{"formula": "Pt₂Pd₂GeSi", "sg": "Pmmm, #47", "case": "neutral Pt_Si, 24-atom host supercell, chemical potentials taken from the elemental phases", "xc": "r2SCAN", "energy of formation [eV]": 3.17}
{"formula": "Nb₂N₃ (niobium nitride)", "sg": "P3̄m1, #164", "case": "(101̄0) surface plane, film 7.8 angstroms in thickness", "xc": "LDA", "remark": "doubtful: it includes the strain energy of another functional's geometry", "surface energy σ [J/m²]": 2.58}
{"formula": "Zr₂Br₃Cl₅", "sg": "P1, #1", "xc": "TPSS", "remark": "doubtful", "reciprocal of the direction-averaged inverse hole effective mass [m0]": 3.220}
{"formula": "W₂MoCrN₄ (tungsten molybdenum chromium nitride)", "sg": "P3̄m1, #164", "case": "neutral V_Mo, 32-atom supercell", "xc": "PBEsol", "remark": "doubtful", "mean radial displacement of the defect's first coordination shell (positive outward) [Å]": 0.005, "largest displacement of a host atom [Å]": 0.090}